Calculated properties

At the SCAN+rVV10 level, Hf4SnBN4 in No. 87 shows a formation enthalpy of -1.2 eV per atom.
At the MACE-MPA-0 (machine-learned potential) level, Ge3SSeTe in No. 8 shows a formation enthalpy of -0.2 eV per atom.
According to SevenNet-l3i5 (machine-learned potential), CdHg2ZnS4 in P3m1 has a formation enthalpy of -0.4 eV per atom.
According to GGA-PBEsol, AgPd2Zn in No. 123 (relaxed from P4/mmm) has a formation enthalpy of -0.4 eV per atom.